Simulation summary

Within r2SCAN, for the best-conducting or the mean polarisation, ScGaAl₂ (P4/mmm) is found to have an energy of the lowest plasmon for the best-conducting or the mean polarisation of 15.25 eV.

BaSbTe₂ (P4/mmm) (wavelength: 532, thickness: 10) was studied in PBEsol, for the best-conducting or the mean polarisation, where its energy of the lowest plasmon for the best-conducting or the mean polarisation equals 13.22 eV.

Within PBEsol, for the best-conducting or the mean polarisation, Pd₄HgIn₃ (P4/mmm) (wavelength: 800, thickness: 10) is found to have an energy of the lowest plasmon for the best-conducting or the mean polarisation of 10.94 eV.

Within r2SCAN, for the best-conducting or the mean polarisation, YZn₅ (P6/mmm) (remark: above a zero of ε1 at 1.13 eV that is too damped to count) is found to have an energy of the lowest plasmon for the best-conducting or the mean polarisation of 11.63 eV.

Within r2SCAN, for the best-conducting or the mean polarisation, Sc₂Zr₂N₂S₃ (R3̄m) is found to have an energy of the lowest plasmon for the best-conducting or the mean polarisation of 18.85 eV.

Within PBEsol, for the best-conducting or the mean polarisation, MgAgCd (I4mm) (wavelength: 350, thickness: 10) is found to have an energy of the lowest plasmon for the best-conducting or the mean polarisation of 8.31 eV.

Ca3SnN (Pnma) (wavelength: 633, thickness: 10) was studied in r2SCAN+rVV10, for the best-conducting or the mean polarisation, where its energy of the lowest plasmon for the best-conducting or the mean polarisation equals 1.58 eV and its photon energy at which transitions between bands give an ε2 of 1 for the best-conducting or the mean polarisation equals 0.57 eV.

Within r2SCAN, for the best-conducting or the mean polarisation, NaBaNiGa (Cmcm) (wavelength: 633, thickness: 10) is found to have an energy of the lowest plasmon for the best-conducting or the mean polarisation of 6.02 eV.